LiPr2S3H (No. 71) was studied in MACE-MPA-0 (machine-learned potential) (remark: without LO-TO splitting), where its highest phonon wavenumber at q = 0 (without LO–TO splitting) equals 878 cm^-1.

Within DFT-r2SCAN, Li2Ta2SeS3 (No. 156) (+0.75% [1-100] uniaxial strain) is found to have a lowest q = 0 optical phonon frequency ν_opt (minus sign if imaginary) of 44.02 cm^-1, an ε∞ (isotropic average) of 11.22 and a zero-frequency electronic refractive index (directional average) of 3.350.

Within PBEsol+SOC, NbCu2Pt (P4/mmm) (remark: doubtful: it includes the strain energy of another functional's geometry) is found to have an enthalpy of formation of 0.01 eV per atom.

Within DFT-r2SCAN, AlNbO4 (No. 13) is found to have a G_VRH of 96.29 GPa, a VRH Young's modulus of 252.2 GPa, a ΔE relative to C2/m of 15.84 meV/atom, a Poisson's ratio from the Hill-averaged bulk and shear moduli of 0.310 and a polycrystalline P-wave velocity of 8.292 km s⁻¹.

Within DFT-PBEsol, CaRh2O6 (P-31m) is found to have a near-Fermi-level density of states (DOS, window half-width ≈ 0.2 eV) of 0.817 states/eV per atom, a degree of spin polarisation around EF of 38.83 %, a G_VRH of 42.33 GPa, a VRH Young's modulus of 111.4 GPa, a second-order elastic constant C11 of 223.4 GPa and a second-order elastic constant C12 of 128.3 GPa.

Sr2MnSnO6 (I4/m) (+2.4% biaxial strain in the (001) plane) was studied in DD-r2SCANH, where its magnetization M equals 0.30 μB per atom.

Within r2SCAN+SOC, TiNb2RuN2 (No. 44) (constrained to the TiMo2RuN2 lattice) is found to have a near-Fermi-level density of states (DOS, window half-width ≈ 0.2 eV) of 0.435 states/eV per atom.

ordered Ru2Ge0.5Si0.5 (No. 123) was studied in DFT-PBEsol, where its near-Fermi-level density of states (DOS, window half-width ≈ 0.2 eV) equals 1.282 states/eV per atom, its ħω_p (directional average) equals 7.034 eV, its intraband plasma frequency ωp (E ∥ ab) equals 7.206 eV, its ħω_p,c equals 6.676 eV, its direction-averaged ρλ equals 5.169 10⁻¹⁶ Ω m² and its resistivity–mean free path product in the basal plane equals 5.004 10⁻¹⁶ Ω m².

Within DFT-PBEsol, InB3Sb4 (No. 115) is found to have a lowest q = 0 optical phonon frequency ν_opt (minus sign if imaginary) of 21.68 cm^-1.

Within DFT-PBEsol, MgPb5SSe5 (No. 10) (biaxially strained by +4.5% in the (001) plane) (remark: without LO-TO splitting) is found to have a highest phonon wavenumber at q = 0 (without LO–TO splitting) of 195 cm^-1.

AlIn2Se2O2 (No. 12) was studied in DFT-HSE06, where its atomic volume equals 17.8 Å³ per atom.

Within HISS, AuCu4 (I4/m) is found to have a calculated Eg of 0.00 eV.